Calculated properties

Task: estimate the PBE result for the neutral niobium vacancy (site 1 of 2) in orthorhombic WNb3Si8 [Immm] (supercell size: 36 atoms).
Answer: mean density of states in a window of roughly ±0.4 eV centred on EF 0.377 states/eV per atom

Q: What does WC give for orthorhombic TiHf7C4N4 [Pmm2]?
A: The mean density of states in a window of roughly ±0.4 eV centred on EF is 0.191 states/eV per atom.

Task: estimate the GFN1-xTB (tight binding) result for the neutral selenium vacancy (site 3 of 4) in trigonal MoNbSe4 [P-3m1] (supercell size: 36 atoms).
Answer: mean density of states in a window of roughly ±0.4 eV centred on EF 0.566 states/eV per atom

Task: estimate the revPBE result for orthorhombic HfTi2CN2 [Imm2].
Answer: mean density of states in a window of roughly ±0.4 eV centred on EF 0.352 states/eV per atom

Q: What does PBEsol give for gallium on the tin site in rhombohedral ZnSnSeTe [R3m] (substitution level 1/7)?
A: The mean density of states in a window of roughly ±0.4 eV centred on EF is 0.256 states/eV per atom.

Task: estimate the PBEsol result for vaesite (nickel disulfide).
Answer: mean density of states in a window of roughly ±0.4 eV centred on EF 0.724 states/eV per atom

Task: estimate the r2SCAN result for cubic PbSnNb6 [Pm-3] (remark: doubtful).
Answer: mean density of states in a window of roughly ±0.4 eV centred on EF 0.993 states/eV per atom

Q: What does RPBE give for nitrogen on the carbon site (next to 1 Nb and 3 Si) in trigonal NbSi2C3 [P3m1] (substitution level 1/12)?
A: The mean density of states in a window of roughly ±0.4 eV centred on EF is 0.362 states/eV per atom.

Q: What does PBEsol give for a neutral native iridium interstitial in face-centered cubic iridium (supercell size: 27 atoms)?
A: The mean density of states in a window of roughly ±0.4 eV centred on EF is 0.912 states/eV per atom.

Q: What does r2SCAN give for the neutral platinum vacancy in L10 PtNi (supercell size: 32 atoms)?
A: The mean density of states in a window of roughly ±0.4 eV centred on EF is 0.951 states/eV per atom, the spin polarization ratio near the Fermi energy is -58.12 %, the net μ_spin per cell is 20.4 Bohr magnetons and the largest on-site spin moment is 1.054 Bohr magnetons.

Q: What does PBE give for LaFeSi [P4/nmm]?
A: The mean density of states in a window of roughly ±0.4 eV centred on EF is 0.856 states/eV per atom.

Task: estimate the r2SCAN result for aluminum on the silicon site (site 1 of 8) in rhombohedral Sn3Si4 [R3m] (doped with 4.17% aluminum).
Answer: mean density of states in a window of roughly ±0.4 eV centred on EF 0.127 states/eV per atom